C6H3Cl3 (C2/c), at 4 GPa by rVV10 → mean electron effective mass 2.10 m_e
LiH3O2 (C2/m), (001) in-plane biaxial strain of +1.5%, no out-of-plane cell relaxation by rev-vdW-DF2 → mean electron effective mass 0.56 m_e